Calculated properties

Within DD-PBE0 on HSE06 geometries, chromium incorporated on the magnesium sublattice in rock-salt magnesium oxide (charge 0, spin 2, about D4h symmetry, nucleus: Mg with 6 O at 2.05 to 2.11 Å, 4.23 Å from the atom with the most spin, mean of 4 alike) (remark: the isotropic part lacks core polarization) is found to have a ²⁵Mg Fermi contact term a_iso of -0.43 MHz and an anisotropic ²⁵Mg hyperfine coupling constant b (A∥ = a + 2b) of -0.08 MHz.